{"compound": "the gas-phase reaction Ru(EtCp)Me(CO)2 + H2 → RuHMe(CO)2 + EtCpH", "method": "ωB97M-V//PBE0-D3(BJ)", "remark": "not checked against measurements", "reaction enthalpy ΔHr at T = 298 K [kJ/mol]": 228.6, "Gibbs free energy change of the reaction at 298 K and 1 bar [kJ/mol]": 200, "Gibbs free energy change of the reaction at 500 K and 1 bar [kJ/mol]": 181, "Gibbs free energy change of the reaction at 700 K and 1 bar [kJ/mol]": 164}
{"compound": "reaction of TaBr₅ with HCl to form TaBr₄Cl and HBr in the gas phase", "method": "PW6B95-D3(BJ)//ωB97X-D3(BJ)", "remark": "the same calculation in ωB97M-V missed its lab check on transition metals' reaction enthalpies", "enthalpy change of the reaction at 298 K [kJ/mol]": -1.3}